Simulation summary

crystal, symmetry, case, theory, remark, "dissociation barrier of adsorbed CO (MLIP, on MLIP-relaxed structures) [eV]", transition-state energy for CO dissociation (MLIP energies and geometries) [eV]
monoclinic Hf1 Ir4 Sc2 Ti1, Pm, (001)-oriented surface, "PET-MAD, on structures that it relaxed and DFT didn't", "on the first side of (001), next to Ir and Sc", 1.26, -0.67